* Ta3W4Mo (space group Pmm2), Nb substituting for Ta (12-fold site), 16.7% Nb: DFT-LDA density of states within about 0.4 eV of the Fermi level 0.775 states/eV per atom
* Th8Al15Zn (space group R-3m, No. 166): r2SCAN meta-GGA density of states within about 0.4 eV of the Fermi level 0.760 states/eV per atom
* Pt3CuAl4 (space group R3), Cd substituting for Al (next to 2 Cu and 5 Pt), 12.5% Cd: revPBE density of states within about 0.4 eV of the Fermi level 0.163 states/eV per atom
* A15 V3Si (space group Pm-3n, No. 223): DFT (PBE) (remark: doubtful) density of states within about 0.4 eV of the Fermi level 1.167 states/eV per atom
* SnCSi6 (space group P-42m): DFT (PBE) density of states within about 0.4 eV of the Fermi level 0.195 states/eV per atom
* SrCuP (space group P6_3/mmc, No. 194), Te(P) defect, 1/8 substitution: DFT (PBEsol) (remark: doubtful) density of states within about 0.4 eV of the Fermi level 0.235 states/eV per atom
* Nb2CAs MAX phase (space group P63/mmc), N substituting for C, 12.5% N: r2SCAN meta-GGA density of states within about 0.4 eV of the Fermi level 0.351 states/eV per atom
* Ti2HfCN2 (space group Imm2, No. 44): DFT (PBE) density of states within about 0.4 eV of the Fermi level 0.349 states/eV per atom
* TaW2MoS8 (space group Pmm2), Nb substituting for W (site 1 of 2), 25% Nb: optB86b-vdW density of states within about 0.4 eV of the Fermi level 0.331 states/eV per atom
* RuCo4Si10 (space group C2/m, No. 12), Pd(Co) defect (site 1 of 2), 1/8 substitution: DFT-LDA density of states within about 0.4 eV of the Fermi level 0.397 states/eV per atom
* Ta2VC3 (space group I4/mmm, No. 139): r2SCAN meta-GGA density of states within about 0.4 eV of the Fermi level 0.396 states/eV per atom
* GaAlNP (space group Pm, No. 6): DFT (PBEsol) density of states within about 0.4 eV of the Fermi level 0.069 states/eV per atom
* lithium-intercalated graphite (LiC6), -3% biaxial strain in the (0001) plane: DFT (PBEsol) density of states within about 0.4 eV of the Fermi level 0.161 states/eV per atom
* IrAgTe4 (space group P2_1/c, No. 14): DFT-LDA density of states within about 0.4 eV of the Fermi level 0.310 states/eV per atom
* K2ZrWO6 (space group P4/mmm, No. 123), N(O) defect (next to 2 W), 16.7% N substitution: r2SCAN+rVV10 (remark: doubtful) density of states within about 0.4 eV of the Fermi level 0.371 states/eV per atom
* Si2CGe (space group P3m1, No. 156), neutral V(C) defect, 36-atom host supercell: DFT (PBE) density of states within about 0.4 eV of the Fermi level 0.189 states/eV per atom
* HfSTe (space group P3m1): revTPSS density of states within about 0.4 eV of the Fermi level 0.210 states/eV per atom
* TaNbN (space group P31m, No. 157), Sb(Ta) defect, 11.1% Sb substitution: DFT (PBEsol) density of states within about 0.4 eV of the Fermi level 0.400 states/eV per atom
* AuCuSn2 (space group P3m1, No. 156), Bi(Sn) defect (site 2 of 6), 16.7% Bi substitution: PBE+D3 (remark: doubtful) density of states within about 0.4 eV of the Fermi level 0.374 states/eV per atom
* Sn2Si5 (space group R3m, No. 160): vdW-DF-cx density of states within about 0.4 eV of the Fermi level 0.065 states/eV per atom
* LaAuAl3 (space group I4mm, No. 107), In(Al) defect (4-fold site), 1/15 substitution: DFT (PBEsol) density of states within about 0.4 eV of the Fermi level 0.297 states/eV per atom
* rhombohedral LaCoO3, neutral V(Co) defect, 40-atom host supercell: DFT (PBE) density of states within about 0.4 eV of the Fermi level 0.616 states/eV per atom
* VSe2 (space group P-3m1, No. 164), As(Se) defect, 1/18 substitution: DFT-LDA density of states within about 0.4 eV of the Fermi level 0.686 states/eV per atom, spin polarisation near the Fermi level 0.24 %, largest spin moment on one atom 0.067 μB
* Nb2Cr2CN (space group P4mm, No. 99), Zr(Nb) defect (next to 4 C and 1 N), 1/8 substitution: DFT-LDA density of states within about 0.4 eV of the Fermi level 0.481 states/eV per atom
* Hf4Se5Te3 (space group Cm, No. 8): optB88-vdW density of states within about 0.4 eV of the Fermi level 0.188 states/eV per atom
* CoPt2Cu (space group Pmmm, No. 47), Pd(Pt) defect, 25% Pd substitution: r2SCAN meta-GGA density of states within about 0.4 eV of the Fermi level 0.598 states/eV per atom, spin polarisation near the Fermi level -41.62 %, net spin moment of the cell 5.296 μB, largest spin moment on one atom 2.186 μB
* Pt5S7Se3 (space group P3m1): LDA (VWN) density of states within about 0.4 eV of the Fermi level 0.186 states/eV per atom
* TiMoS2Se2 (space group P3m1, No. 156), neutral Se(S) defect (next to 3 Mo), 24-atom host supercell: RPBE density of states within about 0.4 eV of the Fermi level 0.307 states/eV per atom
* AlB2-type ZrB2 (space group P6/mmm): SCAN density of states within about 0.4 eV of the Fermi level 0.092 states/eV per atom
* Na2Zn2AsSb (space group P4mm, No. 99), Li(Zn) defect, 25% Li substitution: MS2 density of states within about 0.4 eV of the Fermi level 0.143 states/eV per atom
* ReRu3 (space group P6_3/mmc, No. 194), Cd(Re) defect, 1/6 substitution: DFT (PBE) density of states within about 0.4 eV of the Fermi level 0.881 states/eV per atom
* Bi2Se (space group P-3m1, No. 164), neutral V(Bi) defect (site 2 of 4), 36-atom host supercell: revTPSS (remark: doubtful) density of states within about 0.4 eV of the Fermi level 0.371 states/eV per atom